Calculated properties

rev-vdW-DF2 run on WNCl3 (P42nm, no. 102) finished: net spin moment = 0.00 μB/atom
r2SCAN run on BaZr2O5 (C2/m, no. 12) finished: net spin moment = 0.00 μB/atom